Computed values

1. Q³ α-cristobalite SiO2(101) surface (4.9 SiOH nm⁻²), band of the antisymmetric C-H stretch of CH3 bonded to Si (6 modes per cell) at the reacting site before the step O-SiMe3* + Al2Me6 → O-Al2Me5* + SiMe4 (earlier: SiMe3(NMe2) binds at O-H and loses NMe2 as HNMe2), in-plane cell area of 1.6 nm²: r²SCAN+rVV10 ⟨d⟩ of the stretching bonds 1.095 angstrom, longitudinal interatomic force constant (Cartesian IFC) of the bond 30.0 eV/Å²